Simulation summary

compound  symmetry  method  volume per atom [Å³/atom]
hexagonal strontium digallide  P6/mmm  SCAN  25.6